Simulation summary

formula  symmetry  case  theory  result  lab value
tetragonal CuGa3P2S2  P-4m2  -  r2SCAN  net spin moment 0.00 μB per atom  -
MgZn3O4  P63mc  (11-20) surface  r2SCAN  surface energy σ 1.23 J/m²  -
NaPaPd6  P4/mmm  (211) surface  r2SCAN  surface energy σ 1.49 J/m²  -
tetragonal intermetallic HfFeCo2  P4/mmm  -  r2SCAN  maximum local magnetic moment 3.19 μ_B; magnetization 1.23 T; magnitude of the spin polarization at the Fermi level 46 %; energy by which FM order is favored over the best competing order 14 meV per magnetic atom  -
tetragonal Hf2Zn2GeSi  I4mm  -  r2SCAN  bulk modulus 127 GPa  -
monoclinic tantalum vanadium oxide TaVO5  P21/c  -  r²SCANh  net spin moment 0.00 μB per atom  -
orthorhombic tantalum pentoxide  Cmmm  -  r²SCAN+rVV10  calculated energy band gap 2.75 eV  Ta2O5 (phase not stated): band gap = 4.0 eV
tetragonal LiAgCdSiS4  I-4  Pd-for-Ag substitution  r²SCAN+rVV10, against HSE06's band edges  donor depth below Ec 2.47 eV; defect acceptor level above the valence band edge 1.78 eV; energy separation between the deepest defect level and the nearest band edge 1.45 eV; acceptor-related emission peak energy 1.28 eV; classical energy barrier to non-radiative capture at the defect 0.83 eV  -
orthorhombic barium bismuth indium sulfide BaBiInS4  Pnma  -  the study of doping limits (r²SCAN+rVV10, against HSE06's band edges)  lowest Fermi level attainable by p-type doping, referenced to the VBM 0.67 eV; depth of the n-type pinning level below the bottom of the conduction band 0.54 eV; larger of the n-type and p-type doping limits 0.67 eV  -
tetragonal cadmium beryllium telluride Cd2Be5Te7  I-4m2  -  r²SCAN+rVV10  formation energy -0.43 eV per atom  -
ZnAl2O4 spinel  Fd-3m  -  HSE06  formation energy -2.76 eV per atom  formation enthalpy = -2071 kJ/mol, or -3.0668 eV/atom (298 K)
rhombohedral La4Cu2Ga2Si2BrF  R3m  -  r²SCAN+rVV10  net spin moment 0.00 μB per atom  -